Calculated properties

compound	case	theory	remark	lowest of the three O normal-mode frequencies in a rigid host [cm-1]	O vib. freq. (fixed host, 2nd highest of 3 modes) [cm-1]	frequency ν of the stiffest of the three localized O modes with the host held fixed [cm-1]
O absorbed interstitially just under the Si-terminated (111) surface of TiSi2 (C54)	axes a < b < c, the most weakly bound atom of an adsorbed layer of 10.3 O atoms/nm² (7 per cell), with the others left on the surface, most stable site up to 2.15 Å deep	rev-vdW-DF2	the clean surface is partly reconstructed; metastable, as a structure with another adatom moved lies lower	342	350	509
O absorbed interstitially just beneath the Al3Sc(111) surface with Al/Sc termination	most stable subsurface site within 2.15 Å of the surface, 1.1 O per nm²	rev-vdW-DF2	-	288	430	508
O at a subsurface interstitial site of Ir(111)	least strongly bound atom of the O adlayer (10.3 nm⁻², 6 per cell), lowest-energy site at a depth of 2.15 to 4.3 Å, other adatoms remaining on the surface	rev-vdW-DF2	-	623	635	661